[WC] HfMoN2O2 in C2/m, (110) surface, 11.2 Å film (remark: doubtful: it includes the strain energy of another functional's geometry): surface energy γ = 0.56 J/m2
[PBEsol] MgPb in Pmma, (001) surface, 10.7 Å film: surface energy γ = 0.44 J/m2
[LDA] SnGeSeTe in R3m, (11-20) surface, 4.2 Å film: surface energy γ = 0.40 J/m2
[MACE-MPA-0 (machine-learned potential)] MnP-type PtSi(0 0 1) surface, film 5.9 angstroms in thickness: surface energy γ = 1.28 J/m2
[AM05] In2GaAs3(1 0 0) surface in Imm2, no. 44, film 4.2 angstroms in thickness (remark: doubtful: it includes the strain energy of another functional's geometry): surface energy γ = 0.43 J/m2
[PET-OMat-S (machine-learned potential)] CuAl3(0 1 0) surface in R-3m, no. 166, film 8.4 angstroms in thickness: surface energy γ = 1.01 J/m2
[PET-OMAD-S (machine-learned potential)] MgCdTe2 in R3m, (11-20) surface, 11.6 Å film: surface energy γ = 0.30 J/m2
[PET-MAD-S 1.6+D3(BJ) (machine-learned potential)] B1 NaF(0 0 1) surface, film 9.3 angstroms in thickness: surface energy γ = 0.54 J/m2
[PBEsol] HfTa4C5 in C2/m, (100) surface, 9.1 Å film: surface energy γ = 3.95 J/m2
[PBE] L10 AuCu(1 1 0) surface, film 16.0 angstroms in thickness (remark: doubtful: it includes the strain energy of another functional's geometry): surface energy γ = 1.11 J/m2
[SevenNet-l3i5 (machine-learned potential)] Ag2PdSn in P21/m, (010) surface, 9.4 Å film: surface energy γ = 0.64 J/m2
[r2SCAN] B2 CoAl in Pm-3m, (110) surface, 9.9 Å film (remark: doubtful: it includes the strain energy of another functional's geometry): surface energy γ = 2.39 J/m2
[PET-OMat-S (machine-learned potential)] ZrTi5N6 in C2/m, (100) surface, 12.8 Å film: surface energy γ = 1.35 J/m2
[LAK] stishovite (SiO2), (1 0 0) surface, film 6.3 angstroms in thickness (remark: doubtful: it includes the strain energy of another functional's geometry): surface energy γ = 1.27 J/m2 [expt.: SiO2 (phase not stated): mean surface energy 0.3 J/m²]
[r2SCAN] tetragonal LaC2(1 1 0) surface, film 8.4 angstroms in thickness: surface energy γ = 0.65 J/m2
[PBE] ordered Sn0.5Ge0.5O2(1 0 0) surface in P-421m, no. 113, film 9.2 angstroms in thickness (remark: doubtful: it includes the strain energy of another functional's geometry): surface energy γ = 0.88 J/m2